PBEsol predicts that Ag substituting for Cd (next to 3 S and 1 Te) in Cd2Zn4S3Te3 (space group P3m1) (1 in 8) has a calculated gap between filled and empty levels of 0.000 eV.